DFT results

Calculations on CO(ads) on Br-precovered Mo(110) with an Br areal density of 6.2 × 10^14 cm⁻² (surface cell area 1.12 nm²) with rev-vdW-DF2 yield a shortest bond from adsorbate C to surface Mo of 2.02 Å and a C-O bond length within the adsorbate of 1.18 Å.